| crystal | symmetry | system | theory | remark | result |
|---|---|---|---|---|---|
| CdMgSSe | R3m | -0.75% biaxial strain in the (0001) plane | r²SCAN | without LO-TO splitting | highest-frequency Γ mode without LO–TO splitting 368 cm-1 |
| Cd1 Pb2 Sn1 Te4 | P4mm | - | optPBE-vdW | - | average volume per atom 33.8 Å³ per atom |
| Nb2 Ta1 W2 | I4/mmm | - | HSE06 | - | calculated E_gap 0.00 eV |
| Cr6 N2 Pd1 Pt1 | Fm-3m | +2.25% [001]/[110] shear strain | SevenNet-l3i5 (machine-learned potential) | - | lowest optical phonon frequency at Γ (imaginary shown as negative) -132.1 cm-1 |